formula; symmetry; method; remark; result
monoclinic K3UCl7; Cm, #8; r2SCAN+U; -; U local moment 1.88 Bohr magnetons
hexagonal Hf4C2BiP; P-6m2, #187; r2SCAN; -; formation energy from the elements -0.95 eV/atom
tetragonal Tl4TeCl2; I-42d, #122; r2SCAN+rVV10; -; "conduction-band effective mass parallel to the ab plane 0.32 mₑ; m_e* along c 0.38 mₑ"
orthorhombic MgI2·8H2O; Cmce, #64; HSE06; -; calculated band gap 5.04 eV
MnGeTe3; R-3; r2SCAN+rVV10; -; "shortest Ge–Ge bond length 2.40 Å; minimum germanium–tellurium bond distance d_min 2.59 Å; minimum manganese–tellurium bond distance d_min 2.84 Å"
CaFe2O2(PO4)2; Fddd; r2SCAN+U; -; "occupation n_3d per Fe atom 5.6; band center ε_3d − E_F of occupied Fe states -6.22 eV; occupation n_3p per P atom 1.0; band center ε_3p − E_F of occupied P states -5.73 eV; occupation n_2p per O atom 5.0; band center ε_2p − E_F of occupied O states -3.34 eV"
La2PBr2; P-3m1; r2SCAN+rVV10; -; "PDOS(E_F) of lanthanum 5d orbitals per eV per atom of La 0.65; PDOS(E_F) of lanthanum 4f orbitals per eV per atom of La 0.091; PDOS(E_F) of phosphorus 3p orbitals per eV per atom of P 0.046; PDOS(E_F) of bromine 4p orbitals per eV per atom of Br 0.040"
monoclinic DyMo2SbO9; C2/c, #15; r2SCAN shifted to the HSE06 gap; 4f levels left out; "direct absorption onset at α = 1 μm⁻¹ 4.34 eV; calculated E_onset − E_g 0.12 eV; direct absorption onset at α = 10 μm⁻¹ 4.56 eV; α_direct at λ = 589 nm 0.00 per μm; ideal solar conversion efficiency of a 0.5 micron thick PV cell without phonon-assisted absorption 0.0 %"
monoclinic Ag3NpBr6Cl2; C2/m, #12; r2SCAN+rVV10; -; mean atomic volume 27.6 Å3/atom
cubic Zr12Co6Sb; Im-3, #204; r2SCAN; -; density of states at the Fermi level with spin-orbit coupling 0.96 per eV per atom
triclinic Ba4CuIr2O9; P1, #1; r2SCAN+U; -; "magnitude of the Cu spin magnetic moment with spin-orbit coupling 0.61 Bohr magnetons; total spin magnetic moment with spin-orbit coupling 1.01 μB per formula unit"
monoclinic PbP2O6; P21/c, #14; r2SCAN; -; "minimum phosphorus–oxygen bond distance d_min 1.49 Å; minimum lead–oxygen bond distance d_min 2.43 Å"